formula	space group	functional	remark	highest zone-center phonon frequency [cm-1]
CoMn2B2	Cmmm	HSE06	without LO-TO splitting	845
TaNb5AsBi5	Imm2	MACE-MPA-0 (machine-learned potential)	without LO-TO splitting	195
PtCs2P2	Cmcm	LDA	without LO-TO splitting	504
Mg2BaAs2O8	R-3	r2SCAN	without LO-TO splitting	909